Computed values

Task: estimate the SevenNet-0 (machine-learned potential) result for cubic TiMo₇ (space group #229).
Answer: energy of formation -0.13 eV per atom

Q: What does r²SCAN+rVV10 give for monoclinic Sc₅AlN₆ (space group #12) (remark: doubtful: it includes the strain energy of another functional's geometry)?
A: The energy of formation is -2.10 eV per atom.

Task: estimate the PBEsol result for ferroelectric LiNbO₃ (initialized in the R3c phase) (remark: doubtful: it includes the strain energy of another functional's geometry).
Answer: energy of formation -2.64 eV per atom
When it is measured, the formation enthalpy is -1338 kJ/mol.

Task: estimate the LAK result for monoclinic In₂Sb₂S₃Te₃ (space group #8) (remark: doubtful: it includes the strain energy of another functional's geometry).
Answer: energy of formation -0.25 eV per atom

Task: estimate the r2SCAN result for Ru2Nb3N5 (space group R-3m) (remark: doubtful).
Answer: energy of formation -0.49 eV per atom

Task: estimate the PBE result for orthorhombic La₃CoNi₂ (space group #62).
Answer: energy of formation -0.23 eV per atom

Q: What does PBEsol give for monoclinic YScInN₃ (space group #12) (C2/m site ordering, fraction of unlike pairs = 57%)?
A: The energy of formation is -1.23 eV per atom.

Task: estimate the PBE result for β-Sn₃N₄.
Answer: energy of formation 0.33 eV per atom

Q: What does AM05 give for SrGa2TiO6 (space group R32) (remark: doubtful: it includes the strain energy of another functional's geometry)?
A: The energy of formation is -2.27 eV per atom.

Task: estimate the rSCAN result for trigonal Ga₄AsSb₃ (space group #156) (remark: doubtful: it includes the strain energy of another functional's geometry).
Answer: energy of formation -0.24 eV per atom

Q: What does PBE+D3(BJ) give for trigonal MoReS₂Se₂ (space group #156)?
A: The energy of formation is -0.55 eV per atom.

Q: What does r2SCAN give for monoclinic CoCu₂Ag₃In₆ (space group #10) (remark: doubtful: it includes the strain energy of another functional's geometry)?
A: The energy of formation is 0.04 eV per atom.

Task: estimate the PBE+U result for Ba3WV2O9 (space group P63/mmc).
Answer: energy of formation -2.85 eV per atom

Q: What does MACE-MPA-0+D3(BJ) (machine-learned potential) give for BaPbZr2O6 (space group Cm) (remark: doubtful)?
A: The energy of formation is -3.05 eV per atom.

Q: What does PBE give for trigonal Sn₂Ge₃Pb₃ (space group #156)?
A: The energy of formation is 0.23 eV per atom.

Task: estimate the r2SCAN result for monoclinic Al₂NbSbO₈ (space group #8).
Answer: energy of formation -2.64 eV per atom

Q: What does r2SCAN give for monoclinic Sc₂GaAlS₆ (space group #8)?
A: The energy of formation is -1.51 eV per atom.

Task: estimate the PBE result for hexagonal WMoS₂Se₂ (space group #187) (remark: doubtful: it includes the strain energy of another functional's geometry).
Answer: energy of formation -0.72 eV per atom

Task: estimate the PBE+D3(BJ) result for orthorhombic BiAlO₃ (space group #25).
Answer: energy of formation -1.90 eV per atom

Task: estimate the rVV10 result for rhombohedral PbSiCTe (space group #160).
Answer: energy of formation 0.61 eV per atom

Task: estimate the PBE+U result for trigonal MgAgNiF₆ (space group #163).
Answer: energy of formation -2.46 eV per atom

Task: estimate the r2SCAN result for hexagonal Ca₂H₃AsO₆ (space group #189).
Answer: energy of formation -1.76 eV per atom

Q: What does PW91 give for orthorhombic Fe₂CoNi (space group #47) (remark: doubtful: it includes the strain energy of another functional's geometry)?
A: The energy of formation is 0.00 eV per atom.

Q: What does PBEsol give for rhombohedral NbTaC (space group #160)?
A: The energy of formation is -0.50 eV per atom.

Task: estimate the PW91 result for Zr3Ti2N5 (space group I4/mmm).
Answer: energy of formation -1.73 eV per atom

Q: What does PET-OMAD-S+D3(BJ) (machine-learned potential) give for monoclinic BiSbS₃ (space group #12)?
A: The energy of formation is -0.43 eV per atom.

Q: What does LDA give for orthorhombic TiNbO₄ (space group #65) (remark: doubtful: it includes the strain energy of another functional's geometry)?
A: The energy of formation is -3.12 eV per atom.

Q: What does LDA give for CO2 (space group Fd-3m) (remark: doubtful)?
A: The energy of formation is -0.63 eV per atom.

Task: estimate the PBE+U result for orthorhombic MgCoSnO₄ (space group #62).
Answer: energy of formation -2.02 eV per atom

Task: estimate the r2SCAN result for tetragonal GeSb₂Te₄ (space group #119) (remark: doubtful: it includes the strain energy of another functional's geometry).
Answer: energy of formation 0.02 eV per atom
In experiments on GeSb2Te4 (layered tetradymite-like, R-3m), the formation enthalpy is -79.14 kJ/mol (298 K, silver-saturated, extrapolated from 455-505 K, EMF of galvanic cells).

Task: estimate the MACE-MPA-0 (machine-learned potential) result for monoclinic Pb₆CdZnSe₈ (space group #10).
Answer: energy of formation -0.52 eV per atom

Q: What does LDA give for monoclinic SbNiS₃ (space group #12)?
A: The energy of formation is -0.24 eV per atom.